Compound, Symmetry, Functional, Remark, Heat of formation [eV per atom]
MgCdIn4O8 (magnesium cadmium indium oxide), F-43m, MACE-MPA-0 (machine-learned potential), -, -1.8
PbMnTe2 (lead manganese telluride), C2/m, DFT-LDA, doubtful: it includes the strain energy of another functional's geometry, -0.1
Si2GeN4, P21/m, revPBE, doubtful: it includes the strain energy of another functional's geometry, -0.5
Lu-Co-Al compound Lu2CoAl8, P4/mmm, r2SCAN meta-GGA, doubtful: it includes the strain energy of another functional's geometry, -0.5
Mn-Fe-Au-Al compound MnFeAuAl, F-43m, RPBE, doubtful: it includes the strain energy of another functional's geometry, -0.1
Dy-Co-Al compound Dy3Co4Al4, I-43m, DFT (PBE), -, -0.4
Rh-Cu compound RhCu2, P-3m1, PET-OMAD-S (machine-learned potential), -, 0.0
TiNbAl4, Amm2, PBEsol+SOC, doubtful: it includes the strain energy of another functional's geometry, -0.3
SnTaS4 (tin tantalum sulfide), P3m1, r2SCAN+D3(BJ), -, -0.9
Sr3HfRuO7 (strontium hafnium ruthenium oxide), I4mm, DFT (PBE), -, -2.6
TiRuNi2Si8, P2/m, DFT (PBEsol), -, -0.4
LaNi6Sn6, P6/mmm, DFT (PBE), -, -0.3
Hg3Zn3STe5, P3m1, r2SCAN meta-GGA, -, -0.3
BaSr2Hf3O9 (barium strontium hafnium oxide), P4/mmm, DFT-LDA, doubtful: it includes the strain energy of another functional's geometry, -3.7
InGaAsSb, Cm, MACE-MPA-0 (machine-learned potential), -, -0.2
BaSr2V3O9 (barium strontium vanadium oxide), C2221, PBE+U, -, -2.9
Pt2Bi3Sb, P21, PET-OMAD-S (machine-learned potential), -, -0.3
MoNb7N8 (molybdenum niobium nitride), Pmmm, PET-OMAD-S (machine-learned potential), -, -1.1
Nb2AlC MAX phase, P63/mmc, DFT (PBEsol), -, -0.6
La-Hg-Al compound LaHgAl3, I4mm, rev-vdW-DF2, -, -0.4
FeTaO4, C2/m, DFT (PBEsol), -, -2.1
SnGeSSe, R3m, r2SCAN meta-GGA, -, -0.3
CoBN2, P-6m2, PET-OMat-S (machine-learned potential), doubtful: it includes the strain energy of another functional's geometry, 0.1
CdZnSSe, P3m1, DFT (PBE), -, -0.7